First-principles data

Formula  Symmetry  Functional  Hole eff. mass (11° from [101]) [m₀]  Hole mass mh at 3° off the b-axis [m₀]  Hole effective mass at 25 degrees from the crystallographic a direction [m₀]
Mo1 O6 Pb1 Se1  P-1  DFT (r2SCAN)  1.7  2.4  15